CsKHfF6 in P3m1; hybrid DFT (HSE06); formation energy: -3.56 eV/atom
ordered Na0.5Li0.5MnN in P4mm; r2SCAN+rVV10; density: 4.00 g/cm³; energy above competing phases: 183 meV/atom; cohesive energy: 3.58 eV/atom
HoNi4Cd in F-43m; DFT (r2SCAN) (remark: 4f moments left out); largest atomic moment: 0.22 μB; magnetisation: 0.10 T; size of the spin polarisation at Fermi level: 30 %; lead of parallel spins over the best other order: 6 meV per magnetic atom
Zr3ON3I in Cmcm; DFT (r2SCAN); volume: 15.8 Å³/atom
chalcopyrite CuGaS2 in I-42d; DFT-PBE; density: 4.27 g/cm³; energy above competing phases: -111 meV/atom; cohesive energy: 3.65 eV/atom [observed: density 4.29 g/cm³ (chalcopyrite)]
NiFe2Si in F-43m; DFT (r2SCAN); formation energy: -0.30 eV/atom
Cs2PbSn in Pmmn; DFT (r2SCAN); volume: 50.3 Å³/atom
Fe2CeGeC in Cmcm; DFT (r2SCAN); largest atomic moment: 2.26 μB; magnetisation: 0.00 T; size of the spin polarisation at Fermi level: 0.0 %; lead of parallel spins over the best other order: -130 meV per magnetic atom
PtLa2I2 in P-3m1; DFT-PBE; volume: 38.8 Å³/atom
BaSb2O4 in C2/c; DFT (r2SCAN); magnetic moment: 0.00 μB/atom
Be2NCl in I-42d; DFT (r2SCAN); magnetic moment: 0.00 μB/atom
MgK2Br4 in Cmmm; r2SCAN+rVV10; magnetic moment: 0.00 μB/atom